Compound	Space group	System	Method	Remark	Result
SnTe5 (tin telluride)	P2/m	(100) surface plane, 16.4 Å thick film	HSE06	-	density of states within about 0.2 eV of the Fermi level 0.566 states/eV per atom
MgZrNi2	-	(010) film, about 10 Å thick (on the ordered crystal's own axes)	HSE12s	-	density of states within about 0.2 eV of the Fermi level 0.547 states/eV per atom
intermetallic V5Ir	Cmmm	(100) surface plane, 8.5 Å thick film	r2SCAN+rVV10	-	density of states within about 0.2 eV of the Fermi level 0.901 states/eV per atom
ZrPtSi2 (zirconium platinum silicide)	Cmcm	(001) surface plane, 5.9 Å thick film	PBEsol	-	density of states within about 0.2 eV of the Fermi level 0.716 states/eV per atom
intermetallic Ta3WMo2	P4/mmm	(110) surface plane, 4.5 Å thick film	HSE06	-	density of states within about 0.2 eV of the Fermi level 0.881 states/eV per atom
intermetallic La2Ni2Au	Cmmm	(110) surface plane, 11.3 Å thick film	HSE06	-	density of states within about 0.2 eV of the Fermi level 0.651 states/eV per atom
intermetallic HfZr2Cu	P4/mmm	(110) surface plane, 6.7 Å thick film	optB88-vdW	-	density of states within about 0.2 eV of the Fermi level 1.524 states/eV per atom
intermetallic WMoCr	P4/nmm	(100) surface plane, 4.6 Å thick film	r2SCAN	doubtful	density of states within about 0.2 eV of the Fermi level 1.012 states/eV per atom
intermetallic Sc3Ru2PdIn3	P-62m	(10-10) surface plane, 13.2 Å thick film	HSE06	-	density of states within about 0.2 eV of the Fermi level 0.588 states/eV per atom
NiSnBi	R-3m	(11-20) surface, 4.2 Å film	r2SCAN	doubtful	density of states within about 0.2 eV of the Fermi level 0.255 states/eV per atom
Pd6Sn2Si (palladium tin silicide)	P-62m	(10-10) surface plane, 12.0 Å thick film	r2SCAN	-	density of states within about 0.2 eV of the Fermi level 0.295 states/eV per atom
intermetallic BaPd5Ga2	Immm	(010) surface plane, 10.6 Å thick film	SOGGA	doubtful	density of states within about 0.2 eV of the Fermi level 0.353 states/eV per atom
intermetallic Y5Ag	P4/mmm	(101) surface plane, 13.6 Å thick film	HISS	-	density of states within about 0.2 eV of the Fermi level 1.189 states/eV per atom
A15 tungsten	-	(311) surface plane, 3.6 Å thick film	HSE06	-	density of states within about 0.2 eV of the Fermi level 0.776 states/eV per atom
intermetallic SrScHfPt2	-	(100)-oriented slab, thickness t ≈ 9 Å	PBEsol	-	density of states within about 0.2 eV of the Fermi level 1.106 states/eV per atom
intermetallic AgCu4	I4/mmm	(110) surface plane, 5.6 Å thick film	r2SCAN	doubtful	density of states within about 0.2 eV of the Fermi level 0.337 states/eV per atom
half-Heusler HoAuPb	-	(110) surface plane, 4.8 Å thick film	PBEsol+SOC	-	density of states within about 0.2 eV of the Fermi level 1.766 states/eV per atom; largest spin moment on one atom 3.318 μB; largest orbital moment on one atom, in size 3.633 μB
intermetallic TaMoNiAl	F-43m	(110) surface plane, 4.3 Å thick film	HSE06	-	density of states within about 0.2 eV of the Fermi level 0.452 states/eV per atom
intermetallic WPd4	-	(001)-oriented slab, ~8 Å thick, outermost Pd replaced by Ag	rev-vdW-DF2	-	density of states within about 0.2 eV of the Fermi level 1.046 states/eV per atom
intermetallic Ti2TaMo3	P3m1	(11-20) surface plane, 6.8 Å thick film	PBEsol	-	density of states within about 0.2 eV of the Fermi level 1.152 states/eV per atom
Ag3Cu	P4/nmm	(100) surface, 7.1 Å film	r2SCAN	-	density of states within about 0.2 eV of the Fermi level 0.285 states/eV per atom
NbVFe2	P4/mmm	(110) surface, 3.9 Å film	r2SCAN	doubtful	density of states within about 0.2 eV of the Fermi level 1.086 states/eV per atom; spin polarisation near the Fermi level -20.72 %; largest spin moment on one atom 2.190 μB
intermetallic Ti2ZnAl3	-	(100)-oriented slab, about 8 Å thick, orientation given in the ordered crystal's axes, with gallium in place of the outermost aluminum	PBEsol	-	density of states within about 0.2 eV of the Fermi level 0.649 states/eV per atom
intermetallic Pt2Ag	P-3m1	(11-20) surface plane, 12.4 Å thick film	r2SCAN+SOC	-	density of states within about 0.2 eV of the Fermi level 1.011 states/eV per atom